- BBr3 [P63/m], at 1 GPa: DD-PBE0 calculated band gap 6.33 eV
- monoclinic AlGaIn5AsSb6 [Cm]: PET-MAD-S 1.6 (machine-learned potential) energy of formation -0.25 eV/atom
- trigonal SnZr2Pb3O9 [P3m1]: SevenNet-0+D3(BJ) (machine-learned potential) (remark: without LO-TO splitting) top optical phonon 770 cm-1
- orthorhombic Na4FrBr5 [Immm]: HSE06 hybrid DFT calculated band gap 4.81 eV
- NaLiIn2Se4 [I-4]: r2SCAN meta-GGA lowest optical phonon at the zone centre (negative if imaginary) 57.09 cm⁻¹, mean electronic relative permittivity 5.028, long-wavelength refractive index (mean over directions) 2.242, birefringence (extraordinary less ordinary index) 0.078
- monoclinic Al5N2PSbAs [Cm]: PET-MAD-S 1.6 (machine-learned potential) bulk modulus 86 GPa
- cubic InNaRb2Cl6 [Fm-3m]: TASK median energy of the optical transitions 12.64 eV
- tetragonal Al6NbTi [P4/mmm]: HSE06 hybrid DFT bulk modulus 125 GPa
- rhombohedral zinc selenide (ZnSe) [R3m], +2% biaxial strain in the (0001) plane: MS1 calculated band gap 1.52 eV; vs experiment: unstrained ZnSe (cubic, F-43m): band gap = 2.67 eV (300 K)
- Mg2Si2Bi3Sb [C2]: DFT (PBEsol) density 5.535 g/cm³, mean distance to the nearest neighbour 2.676 Å, lattice constant a 13.61 Å, lattice constant b 6.577 Å, lattice constant c 6.489 Å, β of the conventional cell 118.1 °
- ErTeF [P4/nmm]: HSE12s calculated band gap 0.00 eV
- tetragonal ZnMgLa2N [P4/mmm], at 3 GPa: DFT (PBEsol) lattice constant a 5.037 Å, lattice constant c 4.153 Å, density 6.012 g/cm³, mean distance to the nearest neighbour 2.491 Å, shortest distance from Mg to its first shell of neighbours 2.077 Å, longest distance from Mg to its first shell of neighbours 2.077 Å
- orthorhombic AlGa3P4 [Amm2]: DFT-LDA calculated band gap 1.42 eV
- CdZnSeTe [P3m1], -4.5% biaxial strain in the (0001) plane, other dimensions held: Stillinger-Weber (force field) (remark: without LO-TO splitting) top optical phonon 337 cm-1
- hexagonal CdHgSSe [P63mc]: DFT-LDA energy of formation -0.40 eV/atom
- LiAsCO [Cmcm]: HSE06+D3(BJ) calculated smallest direct gap 2.977 eV, hole mass (harmonic mean over directions) 0.660 m_e, shear modulus (Hill average) 7.23 GPa, Young's modulus (Hill average) 19.90 GPa, Poisson's ratio (Hill average) 0.377